{"formula": "the gas-phase dissociative electron attachment e⁻ + YCl2(OMe) → YCl2 + OCH3⁻", "xc": "ωB97M-V//ωB97X-D3(BJ)", "remark": "not checked against measurements", "thermodynamic threshold (T = 0 K) [eV]": 3.59}
{"formula": "diamond cubic Si", "sg": "Fd-3m", "case": "yttrium interstitial defect, charge 0, spin 3/2, about Td symmetry, nucleus: Si with 4 Si at 2.33 to 2.50 Å and 1 Y at 2.84 Å, 2.84 Å from the atom with the most spin, mean of 6 alike", "xc": "r2SCAN on HSE06 geometries", "remark": "the ground state is unsure; probably depends on the cell's size", "net spin within the atom's Voronoi cell [electrons]": 0.133}
{"formula": "the reaction CH2CHNH2* → CHCHNH2* + H* on Al/Ni-terminated NiAl(110)", "xc": "rev-vdW-DF2", "remark": "not checked against measurements", "reaction energy for separately adsorbed reactants and products [eV]": 0.05}
{"formula": "amorphous InGaZnO4 (cooled at 270 K/ps)", "case": "O atom (bonded to 2 Ga and 1 Zn at 1.81 to 1.91 Å), defect-free, quenched sample 3", "xc": "r2SCAN with semicore states", "remark": "such values missed their lab check; a learned potential made the glass", "C_Q(¹⁷O) [MHz]": 4.80}